Simulation summary

Calculations on EuTl3 (P6_3/mmc, #194) with GGA-PBEsol yield a current-weighted MFP at 300 K of 4.8 nm and a magnitude of the current spin polarization of 0.0 %.
Calculations on FeCoB (Fmmm) with GGA-PBEsol yield a current-weighted MFP at 300 K of 8.0 nm and a conductivity spin polarization (σ_maj − σ_min)/(σ_maj + σ_min) of 67 %.
Calculations on Co2FeGa (P4/mmm, #123) with GGA-PBEsol yield a current-weighted MFP at 300 K of 14 nm and a conductivity spin polarization (σ_maj − σ_min)/(σ_maj + σ_min) of 70 %.
Calculations on γ-nickel with GGA-PBEsol yield a current-weighted MFP at 300 K of 70 nm and a conductivity spin polarization (σ_maj − σ_min)/(σ_maj + σ_min) of 73 %.
With GGA-PBEsol, we obtain for Cu3Mn (Pm-3m, #221) a current-weighted MFP at 300 K of 7.4 nm and a magnitude of the current spin polarization of 0.0 %.
Calculations on L10 CoPt with GGA-PBEsol yield a current-weighted MFP at 300 K of 32 nm and a conductivity spin polarization (σ_maj − σ_min)/(σ_maj + σ_min) of 69 %.
Calculations on FeO4Sr2 (I4/mmm, #139) with GGA-PBEsol yield a current-weighted MFP at 300 K of 5.4 nm and a conductivity spin polarization (σ_maj − σ_min)/(σ_maj + σ_min) of 34 %.
Calculations on GdRhSi3 (I4mm) with GGA-PBEsol yield a current-weighted MFP at 300 K of 6.5 nm and a magnitude of the current spin polarization of 0.0 %.
Calculations on B2Fe5 (Cmmm, #65) with GGA-PBEsol yield a current-weighted MFP at 300 K of 8.3 nm and a conductivity spin polarization (σ_maj − σ_min)/(σ_maj + σ_min) of 52 %.
With GGA-PBEsol, we obtain for AlFe2Mn (I4mm, #107) a current-weighted MFP at 300 K of 1.0 nm and a magnitude of the current spin polarization of 0.0 %.
Calculations on Fe6Ge6Nb (P6/mmm, #191) with GGA-PBEsol yield a current-weighted MFP at 300 K of 1.2 nm and a magnitude of the current spin polarization of 0.0 %.
With GGA-PBEsol, we obtain for tau-manganese aluminum (P4/mmm, #123) a current-weighted MFP at 300 K of 11 nm and a magnitude of the current spin polarization of 0.0 %.
With GGA-PBEsol, we obtain for CoPd7 (I4/mmm, #139) a current-weighted MFP at 300 K of 31 nm and a conductivity spin polarization (σ_maj − σ_min)/(σ_maj + σ_min) of 71 %.
Calculations on MnNi5 (Cmmm, #65) with GGA-PBEsol yield a current-weighted MFP at 300 K of 22 nm and a conductivity spin polarization (σ_maj − σ_min)/(σ_maj + σ_min) of 64 %.
With GGA-PBEsol, we obtain for Al8Fe4Sc (I4/mmm, #139) a current-weighted MFP at 300 K of 10 nm and a conductivity spin polarization (σ_maj − σ_min)/(σ_maj + σ_min) of 30 %.
With GGA-PBEsol, we obtain for L21 Co2HfSn a current-weighted MFP at 300 K of 10 nm and a conductivity spin polarization (σ_maj − σ_min)/(σ_maj + σ_min) of 100 %.
With GGA-PBEsol, we obtain for Al3Co2Mn (P4/mmm, #123) a current-weighted MFP at 300 K of 18 nm and a magnitude of the current spin polarization of 0.0 %.
Calculations on Co7Ir (Fm-3m, #225) with GGA-PBEsol yield a current-weighted MFP at 300 K of 6.7 nm and a conductivity spin polarization (σ_maj − σ_min)/(σ_maj + σ_min) of 44 %.
With GGA-PBEsol, we obtain for Co2B (dicobalt boride) (I4/mcm, #140) a current-weighted MFP at 300 K of 8.5 nm and a conductivity spin polarization (σ_maj − σ_min)/(σ_maj + σ_min) of 78 %.
With GGA-PBEsol, we obtain for Co2Ni (Cmcm, #63) a current-weighted MFP at 300 K of 64 nm and a conductivity spin polarization (σ_maj − σ_min)/(σ_maj + σ_min) of 93 %.
With GGA-PBEsol, we obtain for cubic perovskite SrCrO3 (Pm-3m) a current-weighted MFP at 300 K of 5.0 nm and a magnitude of the current spin polarization of 0.0 %.
With GGA-PBEsol, we obtain for Fe2IrGa (F-43m) a current-weighted MFP at 300 K of 22 nm and a conductivity spin polarization (σ_maj − σ_min)/(σ_maj + σ_min) of 68 %.
With GGA-PBEsol, we obtain for CoPd8 (I4/mmm, #139) a current-weighted MFP at 300 K of 34 nm and a conductivity spin polarization (σ_maj − σ_min)/(σ_maj + σ_min) of 79 %.
Calculations on Mn7Pd9 (I4/mmm, #139) with GGA-PBEsol yield a current-weighted MFP at 300 K of 33 nm and a conductivity spin polarization (σ_maj − σ_min)/(σ_maj + σ_min) of -46 %.